First-principles data

PdNiSi2 [P2_1/m]; DFT (LDA); DOS within ~0.2 eV of EF: 0.302 states/eV per atom
Sc2Ta2GaAs(110) surface [F222], slab thickness = 4.5 Å; DFT (PBE); DOS within ~0.2 eV of EF: 0.877 states/eV per atom